DFT results

| Crystal | Symmetry | Case | Method | Remark | Lowest optical phonon at the zone centre (negative if imaginary) [cm⁻¹] |
|---|---|---|---|---|---|
| HgF | I4/mmm, no. 139 | - | r2SCAN+D3(BJ) | - | 43.40 |
| In2GaB2N5 | Cm | - | PET-MAD-S 1.6 (machine-learned potential) | - | 70.92 |
| RbAgSiBr₆ | P312, no. 149 | - | LDA | - | -26.61 |
| C7H7ClO4 | P-1 | at 1 GPa | rVV10 | - | 47.60 |
| NbMoAgAl₅ | Pmm2, no. 25 | - | GGA-PBEsol | - | 110.5 |
| Ir₃Co₂ | Cmmm, no. 65 | - | PET-OMat-S (machine-learned potential) | - | 99.14 |
| Mg₃Y₃PtAuAl | P6̄, no. 174 | - | MACE-MPA-0 (machine-learned potential) | - | 70.95 |
| C₁₈H₁₈Br₂N₂O₂ | P1̄, no. 2 | - | PET-MAD-S 1.6+D3(BJ) (machine-learned potential) | - | 27.73 |
| CaNi2Ga | P63/mmc | - | GGA-PBEsol | - | 45.97 |
| Zr₂Co₂Ag | Immm, no. 71 | - | PET-OMat-S (machine-learned potential) | - | 109.0 |
| LuTaO₄ | Cmc2₁, no. 36 | - | MACE-MPA-0 (machine-learned potential) | - | 71.91 |
| NiCr₂TiSe₆ | R3, no. 146 | - | PET-OMat-S (machine-learned potential) | - | 80.47 |
| KSrGeO₃F | P6̄m2, no. 187 | - | SevenNet-0 (machine-learned potential) | - | -138.4 |
| Cu3CdO4 | R-3m | - | SevenNet-0 (machine-learned potential) | - | -226.3 |
| Mg3Y4Fe2 | P2/m | - | GGA-PBEsol | - | 72.18 |
| AgNi₂IO₆ | R3, no. 146 | - | GGA-PBEsol | not the ground state | 87.70 |
| Cs₂LiCrH₆ | P3̄m1, no. 164 | - | WC | - | 43.08 |
| cubic Mg₂Ge | - | - | PET-OMat-S (machine-learned potential) | - | 204.8 |
| C₁₃H₁₇I₂N₅O₂Pt | P1̄, no. 2 | - | rVV10 | - | 20.82 |
| MnCo₃Ni₁₂ | P4/mmm, no. 123 | - | PET-OMat-S (machine-learned potential) | - | 85.45 |
| MgZnSe₂ | P6̄m2, no. 187 | ε_[0001] = +3%, uniaxial | LDA | - | -115.2 |
| PbCd₂SnS₄ | Pmmm, no. 47 | - | SevenNet-l3i5 (machine-learned potential) | - | -64.15 |
| CuAl2S3I | Cm | - | PET-OMat-S (machine-learned potential) | - | 44.41 |
| Ge₃Sn₂Se₂Te₃ | C2/m, no. 12 | - | GGA-PBEsol | - | -69.74 |